Simulation summary

| crystal | symmetry | system | method | remark | result |
|---|---|---|---|---|---|
| triclinic S7 Te1 V1 W3 | No. 1 | Ta substitutional on W (Ta_W) (next to 6 S), substitution level 1/6 | PBEsol+DMFT | - | largest lasting moment of a d shell in the paramagnet 0.409 μB; largest instantaneous moment of a d shell 1.830 μB |
| MoTe2 | P-6m2 | - | PBEsol+DMFT | - | largest lasting moment of a d shell in the paramagnet 0.000 μB; largest instantaneous moment of a d shell 1.787 μB |
| monoclinic La-Fe-Au compound La3FeAu(010) surface | No. 12 | 3.8 Å thick layer | PBEsol+DMFT | - | largest lasting moment of a d shell in the paramagnet 0.077 μB; largest instantaneous moment of a d shell 1.690 μB; mass enhancement of the quasiparticles 1.038 |
| λ-MnO2 | - | - | PBEsol+DMFT | not the ground state | largest lasting moment of a d shell in the paramagnet 2.939 μB; largest instantaneous moment of a d shell 3.145 μB |
| β-ZnMoO4 | - | Cu substitutional on Zn (Cu_Zn), substitution level 1/4 | PBEsol+DMFT | - | largest lasting moment of a d shell in the paramagnet 0.919 μB; largest instantaneous moment of a d shell 0.984 μB |
| schreibersite (Fe2NiP) | - | (110) slab, 12.5 Å thick layer | PBEsol+DMFT | - | largest lasting moment of a d shell in the paramagnet 2.202 μB; largest instantaneous moment of a d shell 2.564 μB |
| trigonal Sr3Al2MoO9 (strontium aluminum molybdenum oxide) | No. 164 | neutral O vacancy defect (Vac_O) (next to 1 Al and 1 Mo), 45-atom simulation cell | PBEsol+DMFT | - | largest lasting moment of a d shell in the paramagnet 0.807 μB; largest instantaneous moment of a d shell 1.649 μB |
| orthorhombic NbFe4B2 (niobium iron boride) | No. 65 | (100) slab, 5.0 Å thick layer | PBEsol+DMFT | - | largest lasting moment of a d shell in the paramagnet 1.798 μB; largest instantaneous moment of a d shell 2.353 μB |
| trigonal SrMn2Sb2 (strontium manganese antimonide) | No. 164 | Sn substitutional on Sb (Sn_Sb), substitution level 1/12 | PBEsol+DMFT | - | largest lasting moment of a d shell in the paramagnet 4.737 μB; largest instantaneous moment of a d shell 4.766 μB |
| Zr2VC | P63/mmc | - | PBEsol+DMFT | - | largest lasting moment of a d shell in the paramagnet 2.112 μB; largest instantaneous moment of a d shell 2.759 μB |
| tetragonal Co-Ni-Cu-Al compound CoNiCuAl3(110) surface | No. 99 | 4.1 Å thick layer | PBEsol+DMFT | - | largest lasting moment of a d shell in the paramagnet 0.530 μB; largest instantaneous moment of a d shell 1.423 μB; mass enhancement of the quasiparticles 1.577 |
| orthorhombic Zr3TiVN5 (zirconium titanium vanadium nitride) | No. 44 | (010) slab, 4.4 Å thick layer | PBEsol+DMFT | not the ground state | largest lasting moment of a d shell in the paramagnet 2.175 μB; largest instantaneous moment of a d shell 2.578 μB |
| Co3Ga2Al2 | R-3m | - | PBEsol+DMFT | - | largest lasting moment of a d shell in the paramagnet 0.207 μB; largest instantaneous moment of a d shell 1.340 μB; mass enhancement of the quasiparticles 1.390 |
| tetragonal La1 O1 P1 Ti1 | No. 129 | - | PBEsol+DMFT | - | largest lasting moment of a d shell in the paramagnet 0.209 μB; largest instantaneous moment of a d shell 1.620 μB |
| CaCo2P2 | - | (100) film, about 8 Å thick (on the ordered crystal's own axes) | PBEsol+DMFT | - | largest lasting moment of a d shell in the paramagnet 0.316 μB; largest instantaneous moment of a d shell 1.420 μB; mass enhancement of the quasiparticles 1.401 |
| tetragonal Mn-Au-Ag compound Mn2Au9Ag | No. 123 | - | PBEsol+DMFT | not the ground state | largest lasting moment of a d shell in the paramagnet 3.941 μB; largest instantaneous moment of a d shell 4.008 μB |
| In2MnZr2S6 | C2/m | (010) surface, 5.4 Å film | PBEsol+DMFT | not the ground state | largest lasting moment of a d shell in the paramagnet 4.196 μB; largest instantaneous moment of a d shell 4.289 μB |
| orthorhombic Rh-Co-Ir compound RhCo3Ir5 | No. 44 | - | PBEsol+DMFT | - | largest lasting moment of a d shell in the paramagnet 0.396 μB; largest instantaneous moment of a d shell 1.558 μB; mass enhancement of the quasiparticles 1.350 |
| Ti-Ag-In compound TiAgIn | - | (11-20) thin film, ~9 Å thick | PBEsol+DMFT | - | largest lasting moment of a d shell in the paramagnet 0.555 μB; largest instantaneous moment of a d shell 1.773 μB; mass enhancement of the quasiparticles 1.406 |
| trigonal Se | - | Mn on a lattice site (Mn_Se), dopant: Mn, 11.1% | PBEsol+DMFT | - | largest lasting moment of a d shell in the paramagnet 3.321 μB; largest instantaneous moment of a d shell 3.551 μB |
| VRuIrGa | F-43m | - | PBEsol+DMFT | - | largest lasting moment of a d shell in the paramagnet 0.828 μB; largest instantaneous moment of a d shell 1.939 μB; mass enhancement of the quasiparticles 1.706 |
| trigonal Mo1 S3 Te1 V1 | No. 156 | - | PBEsol+DMFT | - | largest lasting moment of a d shell in the paramagnet 0.720 μB; largest instantaneous moment of a d shell 1.952 μB |
| tetragonal Mn-Co-Zn compound MnCoZn2(100) surface | No. 139 | 7.3 Å thick layer | PBEsol+DMFT | - | largest lasting moment of a d shell in the paramagnet 3.650 μB; largest instantaneous moment of a d shell 3.744 μB |
| MnGaSn | I4/mmm | (001) surface, 18.3 Å film | PBEsol+DMFT | - | largest lasting moment of a d shell in the paramagnet 2.606 μB; largest instantaneous moment of a d shell 3.022 μB |